According to HSE06, CHf2Mg (P63/mmc) has a density of states within about 0.4 eV of the Fermi energy of 0.471 states/eV per atom.
According to BEEF-vdW, Sn(Nb) (3-fold site) in CCuNb2S2 (P3m1) (substitution level 1/8) has a density of states within about 0.4 eV of the Fermi energy of 0.268 states/eV per atom.
According to BEEF-vdW, a neutral Ti-on-La antisite in LaTi2FeO6 (R3) (40-atom cell) has a density of states within about 0.4 eV of the Fermi energy of 0.444 states/eV per atom, a spin polarization near the Fermi level of -66.25 %, a total spin moment per cell of 13 Bohr magnetons and a maximum site-projected spin moment of 3.529 Bohr magnetons.
At the r2SCAN level, a neutral Fe vacancy in ScFe4Ga4Al4 (I4/mmm) (26-atom cell) shows a density of states within about 0.4 eV of the Fermi energy of 0.462 states/eV per atom, a spin polarization near the Fermi level of -29.14 %, a total spin moment per cell of 13.49 Bohr magnetons and a maximum site-projected spin moment of 2.288 Bohr magnetons.